DFT results

* monoclinic VPd$_{3}$Au$_{2}$ in C2/m: DFT (r2SCAN) V–Pd nearest-neighbor distance 2.65 Å, Pd–Au nearest-neighbor distance 2.72 Å, NN Au–Au separation 2.83 Å